At the DFT (PBE) level, CuCdS2 (P-4m2) (at 2 GPa) shows a V/N of 21.0 Å^3/atom.
At the rVV10 level, AlBN2 (Amm2) shows a V/N of 11.5 Å^3/atom.
According to PET-MAD-S 1.6 (machine-learned potential), VTiMoNbSi4 (Pmm2) (-1.2% biaxial strain in the (010) plane) has a V/N of 14.4 Å^3/atom.
At the DFT (PBEsol) level, MoWN2 (Imm2) (+1.6% biaxial strain in the (010) plane) shows a V/N of 10.1 Å^3/atom.
According to rVV10, Ti2ZrBa3O9 (Cmm2) has a V/N of 14.0 Å^3/atom.
At the SevenNet-l3i5 (machine-learned potential) level, AlSc2YN4 (Cm) shows a V/N of 11.8 Å^3/atom.
At the PET-OMat-S (machine-learned potential) level, RuCo4Ni2 (Cm) (-1.6% biaxial strain in the (010) plane) shows a V/N of 11.1 Å^3/atom.
At the r2SCAN+D4+SOC level, Sr2MgTeO6 (P4/mmm) (P4/mmm order with 33% unlike pairs) shows a V/N of 12.8 Å^3/atom.